First-principles data

Calculations on Zr5Sc3Pb8 (space group Cm) with SCAN (remark: doubtful: it includes the strain energy of another functional's geometry) yield an energy of mixing from ScPb and ZrPb in the Pnma structure of -5.674 meV/atom.